DFT results

MnNi3(0001) slab in R-3m, t_film = 10.1 Å by r²SCAN => surface energy σ 2.1 J m⁻²
K2BaCd2Te4(010) slab in C2/m, t_film = 6.9 Å by r²SCAN (remark: doubtful: it includes the strain energy of another functional's geometry) => surface energy σ 0.5 J m⁻²
Y3NbRu4(110) slab in P4/mmm, t_film = 9.3 Å by HSE (remark: doubtful: it includes the strain energy of another functional's geometry) => surface energy σ 1.8 J m⁻²
CaAuInGa(100) slab in C2/m, t_film = 10.4 Å by LDA (remark: doubtful: it includes the strain energy of another functional's geometry) => surface energy σ 0.9 J m⁻²